BuSH adsorbed on bare Co(0001) (coverage 1.19 per nm², intact) was studied in vdW-DF2 (remark: at best metastable, as a reacted form is lower in r2SCAN+rVV10), where its shortest bond from adsorbate S to surface Co equals 2.40 angstrom.